| Crystal | System | Theory | Remark | ΔE<sub>B</sub>(Zn 2p) with respect to the pristine-film Zn average [eV] |
|---|---|---|---|---|
| amorphous In-Ga-Zn oxide (In:Ga:Zn = 1:3:2) | Zn atom (neighbours O at 1.94, 1.94, 1.98 and 2.07 Å; nearest metal Ga at 2.97 Å; 2.38 Å from the defect) at interstitial H (charge +1; as a hydroxyl; nearest metals Zn at 2.4 Å, Zn at 2.5 Å, In at 2.6 Å, Zn at 2.7 Å and Zn at 3.0 Å) | LAK ΔSCF on r2SCAN geometries | not checked against measurements; a learned potential made the glass; without the cell's charged background, about 0.2 eV higher per unit of positive charge | -0.01 |
| low-density amorphous InGaZnO<sub>4</sub> (5.24 g/cm³) | Zn atom (neighbours O at 1.87, 1.88 and 1.92 Å; nearest metal In at 3.02 Å; 2.2 Å from the defect) at an O vacancy (charge +2; the missing O was bonded to 1 In, 1 Ga and 1 Zn; nearest metals In at 2.2 Å, Zn at 2.2 Å, Ga at 2.8 Å, Zn at 3.1 Å and In at 3.5 Å) | LAK ΔSCF on r2SCAN geometries | not checked against measurements; a learned potential made the glass; includes a lasting rearrangement of the glass; without the cell's charged background, about 0.2 eV higher per unit of positive charge | 0.75 |
| amorphous Ga-Zn oxide (Ga:Zn = 1:5) | Zn atom (neighbours O at 1.95, 1.96, 2.06, 2.12 and 2.31 Å; nearest metal Zn at 2.87 Å), defect-free, quenched sample 2 | LAK ΔSCF on r2SCAN geometries | not checked against measurements; a learned potential made the glass | -0.03 |
| amorphous In-Ga-Zn oxide (In:Ga:Zn = 1:1:4) | Zn atom (neighbours O at 1.87, 1.97 and 1.97 Å; H at 1.68 Å; nearest metal In at 2.66 Å; 1.68 Å from the defect) at interstitial H (charge -1; as H on metal; nearest metals Zn at 1.7 Å, In at 1.8 Å, Zn at 2.6 Å, Ga at 3.2 Å and Zn at 3.2 Å) | HSE06 ΔSCF on r2SCAN geometries | not checked against measurements; a learned potential made the glass; usually not the lowest form at this charge; without the cell's charged background, about 0.2 eV higher per unit of positive charge | 0.07 |
| amorphous oxide of Ga and Zn in the atomic ratio 1:2 | Zn atom (neighbours O at 1.82, 1.84 and 2.23 Å; nearest metal Zn at 3.05 Å; 2.23 Å from the defect) at an O vacancy (charge +2; the missing O was bonded to 1 Ga and 3 Zn; nearest metals Ga at 2.1 Å, Zn at 2.2 Å, Zn at 2.4 Å, Zn at 3.1 Å and Zn at 3.1 Å) | r2SCAN ΔSCF | not checked against measurements; a learned potential made the glass; without the cell's charged background, about 0.2 eV higher per unit of positive charge | 1.09 |
| amorphous In-Ga-Zn-O (In:Ga:Zn = 4:2:3) | Zn atom (neighbours O at 1.98, 2.01, 2.03 and 2.05 Å; nearest metal Zn at 3.14 Å; 2.38 Å from the defect) at interstitial H (charge +1; as a hydroxyl; nearest metals Zn at 2.3 Å, Zn at 2.4 Å, Zn at 2.4 Å, In at 2.5 Å and Ga at 3.0 Å) | LAK ΔSCF on r2SCAN geometries | not checked against measurements; a learned potential made the glass; without the cell's charged background, about 0.2 eV higher per unit of positive charge | 0.77 |
| amorphous In-Ga-Zn-O (In:Ga:Zn = 2:1:1) | Zn atom (neighbours O at 1.90, 1.91, 1.92 and 2.11 Å; nearest metal Zn at 2.89 Å), defect-free, quenched sample 7 | HSE06 ΔSCF on r2SCAN geometries | not checked against measurements; a learned potential made the glass | -0.20 |
| amorphous oxide of Ga and Zn in the atomic ratio 2:1 | Zn atom (with a share of the trapped electrons; neighbours O at 1.94, 1.97 and 1.99 Å; nearest metal Ga at 2.49 Å; 2.74 Å from the defect) at interstitial H (charge -1; as a hydroxyl; nearest metals Ga at 2.5 Å, Ga at 2.5 Å, Zn at 2.6 Å, Zn at 2.7 Å and Ga at 3.1 Å) | HSE06 ΔSCF on r2SCAN geometries | not checked against measurements; a learned potential made the glass; metals trap two of the electrons, and in HSE06 such forms are almost never as stable as charge +1; includes a lasting rearrangement of the glass; without the cell's charged background, about 0.2 eV higher per unit of positive charge | 0.11 |